DFT results

According to PBEsol, Zn4SSe2Te [Ama2] (remark: doubtful: it includes the strain energy of another functional's geometry) has a relative energy E_rel (reference: I-4 ordering) of 3.793 meV atom⁻¹.
According to PBEsol, ordered TaAs0.5P0.5 [P-6m2] (uniaxial [11-20] strain of +2%) (remark: without LO-TO splitting) has a highest optical phonon frequency at Γ of 377 cm⁻¹.
At the CHGNet 0.3.0 (machine-learned potential) level, ordered ZnSe0.5Te0.5 [R3m] (ε = +2% along [0001], all other strain components zero) shows an E(ε) − E(0) of 2.215 meV atom⁻¹ and a longitudinal stress in uniaxial tension (+) or compression (−) of 1.431 GPa.
At the r2SCAN level, 4H-SiC (initial symmetry P63mc) shows an E − E(R3m) of 0.15 meV atom⁻¹.
At the WC level, HfTi2TaSi8 [Pm] shows an average DOS within approximately ±0.4 eV of the Fermi level of 0.373 states/eV per atom.
According to r2SCAN, Co2FeIn [P4/mmm] (remark: doubtful: it includes the strain energy of another functional's geometry) has a formation enthalpy of -0.02 eV/atom.
At the PBE level, LaScO3 [Pmm2] shows a formation enthalpy of -3.25 eV/atom.
At the PBEsol level, TiN (ε = +1.5% along [111], all other strain components zero) shows an average DOS within approximately ±0.2 eV of the Fermi level of 0.409 states/eV per atom, a mean carrier speed at the Fermi energy of 7.235 10⁵ m/s, an E(ε) − E(0) of 3.402 meV atom⁻¹ and a longitudinal stress in uniaxial tension (+) or compression (−) of 7.547 GPa.
At the MACE-MPA-0 (machine-learned potential) level, Ag2CoSn [Pm] shows a formation enthalpy of 0.17 eV/atom.
At the PBEsol level, AgO [P4_2/mmc] shows a compression modulus of 122 GPa.
According to PBE+D3(BJ), Mo3ReS4Se4 [P3m1] has a lattice parameter along the a axis of 3.199 angstrom, a c lattice constant of 24.70 angstrom, a volumetric mass density of 6.964 g/cm³ and a mean nearest-neighbor separation of 2.440 angstrom.
At the PBEsol level, ZrSn3S8 [R-3m] (+3% biaxial (0001) strain at constant perpendicular cell length) shows a mean nearest-neighbor separation of 2.588 angstrom, a shortest bond length from Zr to its first coordination sphere of 2.581 angstrom and a longest Zr bond length in the first coordination shell of 2.581 angstrom.